DFT results

At the PBEsol level, the V-Fe-Ni compound V₂Fe₃Ni₃ in Pmmm, No. 47 (remark: doubtful) shows a ΔE_f of -0.2 eV/atom.
According to PBEsol, cubic LaNiO₃ has a density of states N(E) averaged over approximately E_F ± 0.2 eV of 0.303 states/eV per atom and an energy relative to the R-3c phase of 17.24 meV/atom.
According to r2SCAN, the Nb-Re-Mo compound Nb₄ReMo in Cmmm, No. 65 (at 4.5 GPa) has a theoretical band gap of 0.0 eV.
According to r2SCAN, LaZn₂GeC in Cmcm, No. 63 (+0.8% biaxial strain parallel to (001)) has a volume of 18 Å³ per atom.